Computed values

ZrTaTiSi6 (space group P2) was studied in r²SCAN, where its resistivity ρ at 300 K equals 14.2 μΩ-cm.

Within LDA, cubic SrYAl4 (space group F-43m, #216) is found to have a bulk modulus of 71 GPa.

Within r2SCAN+SOC, tetragonal CaAu2Si2 (space group I4/mmm, #139) is found to have a calculated band gap Eg of 0.00 eV.

Within HSE06, rhombohedral MgCd2ZnO4 (space group R3m, #160) is found to have a calculated band gap Eg of 1.55 eV.

tetragonal Ag2ZnPbS4 (space group I-4, #82) was studied in r²SCAN, where its mean atomic volume equals 23.7 Å³/atom.

rhombohedral Sn2AsSe (space group R-3m, #166) was studied in PBEsol, where its mean atomic volume equals 24.6 Å³/atom.

rhombohedral Zn2Sc3InO8 (space group R-3m, #166) was studied in PBEsol, where its bulk modulus equals 158 GPa.

hexagonal niobium(IV) sulfide (space group P63/mmc, #194) was studied in LDA (VWN), where its calculated band gap Eg equals 0.00 eV. Measurements on NbS2 (phase not stated) find a band gap of 0 eV (a metal, no gap).

rhombohedral Ga4AlPAs4 (space group R3m, #160) ((0001) biaxial strain, ε = -1.5%) was studied in HSEsol, where its calculated smallest valence-to-conduction band gap at the same k-point equals 1.626 eV.

Within HISS, monoclinic scandium orthoniobate (space group C2/m, #12) is found to have an electron band mass of 0.98 mₑ.

cubic Pd2AgSn (space group Fm-3m, #225) was studied in PBEsol, where its lowest zone-centre optic mode frequency (negative when imaginary) equals 121.1 cm-1.

tetragonal W3Mo5 (space group P-4m2, #115) (in the Ta3Mo5 lattice) was studied in r²SCAN, where its resistivity ρ at 300 K equals 8.0 μΩ-cm.

tetragonal MnPt5Fe2 (space group I4/mmm, #139) was studied in PBEsol (remark: not the ground state), where its mean atomic volume equals 14.1 Å³/atom.

tetragonal Sc2TiAlN (space group P4/mmm, #123) was studied in r²SCAN, where its resistivity ρ at 300 K equals 35.1 μΩ-cm.

Within PBEsol, orthorhombic LuNbGe4 (space group Amm2, #38) (remark: doubtful: it relaxed to a cell whose proportions differ from the given one's by over 8%) is found to have a formation enthalpy of -0.48 eV/atom.

monoclinic Ba2SiGeO6 (space group P21, #4) was studied in vdW-DF2, where its calculated band gap Eg equals 3.40 eV.

SrAgPd2Ga (space group I-4m2) was studied in PBEsol, where its lowest zone-centre optic mode frequency (negative when imaginary) equals 52.43 cm-1, its phonon-limited in-plane resistivity ρab at 300 K equals 20.50 μΩ-cm, its phonon-limited resistivity along the c axis at 300 K equals 64.29 μΩ-cm, its EPC constant λ equals 0.371 and its conduction-electron mean free path at 300 K equals 7.434 nm.

Within PET-OMAD-S (machine-learned potential), tetragonal RbCsMgBrCl3 (space group I4mm, #107) ((001) biaxial strain, ε = +1%) is found to have a mean atomic volume of 30.9 Å³/atom.

orthorhombic Mg4SSeTe2 (space group Amm2, #38) was studied in HSE06, where its calculated smallest valence-to-conduction band gap at the same k-point equals 2.671 eV.

GaAl2BN4 (space group I-4) was studied in TM, where its calculated band gap Eg equals 3.05 eV.

Within MVS, tetragonal BaCuF4 (space group P4/mbm, #127) (remark: doubtful) is found to have a hole eff. mass (directional harmonic avg.) of 5.936 mₑ.

trigonal RbMgSbI6 (space group P312, #149) (pressurized to 4 GPa) was studied in BEEF-vdW, where its mean atomic volume equals 38.7 Å³/atom.

Within PBEsol, orthorhombic GaAlAsN (space group Pmc21, #26) is found to have a transverse acoustic velocity vT in polycrystalline form of 3.486 km/s and a Debye temperature ΘD from the average sound velocity of 459.9 K.

Rb2TlTaSe4 (space group I-42m) was studied in MACE-MPA-0 (machine-learned potential), where its formation enthalpy equals -0.96 eV/atom.

orthorhombic Li3Cl2At (space group Imm2, #44) ((001) biaxial strain, ε = +1.2%) was studied in PBEsol, where its calculated band gap Eg equals 3.27 eV.

Within HSE06, tetragonal AuAlSnS4 (space group I-4, #82) is found to have a mean atomic volume of 23.8 Å³/atom.

Within HISS, tetragonal Ca2PdSn (space group P4/mmm, #123) (remark: doubtful) is found to have a DOS within ~0.2 eV of EF of 0.317 states/eV per atom and an average Fermi velocity of 7.478 10⁵ m/s.

Within PET-OMAD-S (machine-learned potential), TaP2 (space group C2/m) is found to have a lowest zone-centre optic mode frequency (negative when imaginary) of 131.9 cm-1.

rhombohedral Lu3Se2SF3 (space group R32, #155) was studied in r²SCAN, where its mean atomic volume equals 16.9 Å³/atom.

trigonal LiOsF6 (space group P312, #149) was studied in HSE06 (remark: doubtful: two programs disagree under PBEsol), where its maximum spin magnetic moment on a single atom equals 1.727 μB.

Nb2Mo4IrPt (space group Pmmm) was studied in PET-OMat-S (machine-learned potential), where its bulk modulus equals 238 GPa.

tetragonal In4AsPBi2 (space group I-4, #82) ((001) biaxial strain, ε = +1.5%) was studied in PET-MAD-S 1.6 (machine-learned potential), where its mean atomic volume equals 32.5 Å³/atom.